ordered Ba0.5Sr0.5Ga4 [#12], -2% uniaxial strain along [100] | SCAN | density of states within about 0.2 eV of the Fermi energy 0.252 states/eV per atom
tantalum(III) nitride (TaN) [#186] | PBE | density of states within about 0.2 eV of the Fermi energy 0.212 states/eV per atom | structural energy difference relative to the P-62m form 406.5 meV per atom
ordered W0.5Mo0.5 [#67] | LDA | density of states within about 0.2 eV of the Fermi energy 0.557 states/eV per atom
Sc4CuAgAl2 [#123] | LDA | density of states within about 0.2 eV of the Fermi energy 0.864 states/eV per atom
CuSb2GaTe5 [P3m1] | r2SCAN+D3(BJ) | density of states within about 0.2 eV of the Fermi energy 0.241 states/eV per atom
Hf2ZrSe3Te3 [Cm] | PBE+D3(BJ) | density of states within about 0.2 eV of the Fermi energy 0.215 states/eV per atom
ordered Hf0.5Zr0.5N [#187], -3% biaxial strain in the (0001) plane, other dimensions held | PBEsol | density of states within about 0.2 eV of the Fermi energy 0.264 states/eV per atom | strain energy 47.64 meV per atom | average in-plane normal stress (+ tensile, − compressive) -23.17 GPa
face-centered cubic iridium | PBE | density of states within about 0.2 eV of the Fermi energy 0.957 states/eV per atom | mean magnitude of the group velocity on the Fermi surface 7.625 10⁵ m/s | shear modulus (VRH average) 214.7 GPa | Young's modulus (Voigt–Reuss–Hill average) 535.4 GPa | C11 569.0 GPa | C12 244.4 GPa [measured: shear modulus 214 GPa, Young's modulus 517 GPa (fcc, 293 K, static), C11 580 GPa (single crystal, 300 K), C12 242 GPa (single crystal, 300 K)]
NbSF2 [#123] | PBE | density of states within about 0.2 eV of the Fermi energy 0.466 states/eV per atom | mean magnitude of the group velocity on the Fermi surface 4.949 10⁵ m/s
PtCuAl2 [#123] | PBEsol | density of states within about 0.2 eV of the Fermi energy 0.285 states/eV per atom | mean magnitude of the group velocity on the Fermi surface 7.885 10⁵ m/s
ZrNbN2 [#123] | PBEsol | density of states within about 0.2 eV of the Fermi energy 0.453 states/eV per atom
CoCu3 [#12] | LDA | density of states within about 0.2 eV of the Fermi energy 0.833 states/eV per atom | mean magnitude of the group velocity on the Fermi surface 3.002 10⁵ m/s | spin polarization near the Fermi level -57.01 % | largest on-site spin moment 1.403 Bohr magnetons
NbMoNi4Al2 [P4/mmm] | AM05 | density of states within about 0.2 eV of the Fermi energy 0.624 states/eV per atom
Ni2CuSn [#216], at 6 GPa | PBE | density of states within about 0.2 eV of the Fermi energy 0.548 states/eV per atom | mean magnitude of the group velocity on the Fermi surface 6.230 10⁵ m/s
hcp elemental cadmium, at 2 GPa | WC | density of states within about 0.2 eV of the Fermi energy 0.204 states/eV per atom | mean magnitude of the group velocity on the Fermi surface 14.41 10⁵ m/s | directionally averaged bare plasma frequency 8.151 eV | Drude plasma frequency for light polarized in the basal plane 7.724 eV | c-axis Drude plasma frequency 8.943 eV | directionally averaged resistivity–mean free path product 11.74 10⁻¹⁶ Ω m²
TaRu3N4 [#164] | WC | density of states within about 0.2 eV of the Fermi energy 0.827 states/eV per atom | largest on-site spin moment 0.000 Bohr magnetons
YVB4 [Pmmm], on the lattice of YNbB4 | PBEsol | density of states within about 0.2 eV of the Fermi energy 0.296 states/eV per atom
CrGaF5 [#71], +4.5% biaxial strain in the (010) plane | PBEsol | density of states within about 0.2 eV of the Fermi energy 0.196 states/eV per atom | spin polarization near the Fermi level 100 % | largest on-site spin moment 3.687 Bohr magnetons | average in-plane normal stress (+ tensile, − compressive) 10.44 GPa
ScBiFe2O6 [R3], spins ferromagnetic | r²SCAN | density of states within about 0.2 eV of the Fermi energy 0.419 states/eV per atom | spin polarization near the Fermi level -100 % | largest on-site spin moment 3.902 Bohr magnetons
Ga2AlNAs2 [#8] | MS2 | density of states within about 0.2 eV of the Fermi energy 0.020 states/eV per atom
Pt [Fm-3m] | PBEsol | density of states within about 0.2 eV of the Fermi energy 1.783 states/eV per atom | mean magnitude of the group velocity on the Fermi surface 4.315 10⁵ m/s | shear modulus (VRH average) 70.84 GPa | Young's modulus (Voigt–Reuss–Hill average) 196.2 GPa | C11 352.1 GPa | C12 248.7 GPa [measured: shear modulus 62 GPa, Young's modulus 173 GPa (fcc), C11 346.7 GPa (fcc, 298 K), C12 251 GPa (fcc)]
Pt3Zn3Bi2 [#25] | r²SCAN | density of states within about 0.2 eV of the Fermi energy 0.366 states/eV per atom
Ba2CuSe3 [#174] | PBE | density of states within about 0.2 eV of the Fermi energy 0.762 states/eV per atom | spin polarization near the Fermi level -21.99 % | largest on-site spin moment 0.262 Bohr magnetons
fluorite-type cobalt disilicide [#225] | vdW-DF-cx | density of states within about 0.2 eV of the Fermi energy 0.349 states/eV per atom | mean magnitude of the group velocity on the Fermi surface 7.427 10⁵ m/s
Cu2In3Sn [#38], at 4.5 GPa | r²SCAN | density of states within about 0.2 eV of the Fermi energy 0.348 states/eV per atom
TaNbO4 [Cmmm] | PBEsol | density of states within about 0.2 eV of the Fermi energy 0.464 states/eV per atom
Ge5SiC2 [R3m] | PBEsol | density of states within about 0.2 eV of the Fermi energy 0.116 states/eV per atom
GaAlPSb [R3m], on the lattice of GaAlAsSb | LDA (remark: doubtful) | density of states within about 0.2 eV of the Fermi energy 0.036 states/eV per atom
PtAu [#221] | PW91 | density of states within about 0.2 eV of the Fermi energy 0.758 states/eV per atom | mean magnitude of the group velocity on the Fermi surface 4.258 10⁵ m/s | shear modulus (VRH average) 28.87 GPa | Young's modulus (Voigt–Reuss–Hill average) 82.42 GPa | structural energy difference relative to the P-6m2 form 74.22 meV per atom | isotropic Poisson ratio (VRH) 0.427
MoTi3NbN5 [#107], on the lattice of HfTi3NbN5 | LAK | density of states within about 0.2 eV of the Fermi energy 0.521 states/eV per atom
ordered Hf0.5Ti0.5NbSi2 [#6], +0.75% biaxial strain in the (100) plane | rev-vdW-DF2 | density of states within about 0.2 eV of the Fermi energy 0.502 states/eV per atom
IrPtNi2Si4 [Pm], -1% biaxial strain in the (100) plane | PBE | density of states within about 0.2 eV of the Fermi energy 0.271 states/eV per atom | strain energy 2.371 meV per atom | average in-plane normal stress (+ tensile, − compressive) -2.704 GPa